DFT results

Compound; Symmetry; System; Method; Substitution energy [eV]
HgCdSeTe; R3m; point defect Bi_{Se}, 1-in-7 replacement; DFT-r2SCAN; 2.12
C15 Zn2Mg; -; point defect Sc_{Mg}, 1-in-8 replacement; PET-MAD-S 1.6 (machine-learned potential); -0.84
Sn3SiO8; Cmmm; point defect N_{O} (next to 1 Si and 2 Sn), 1-in-16 replacement; DFT-PBEsol; 4.31
CuTaS3; Pnma; W substituting for Ta, 1 in 8; MACE-MPA-0+D3(BJ) (machine-learned potential); 1.84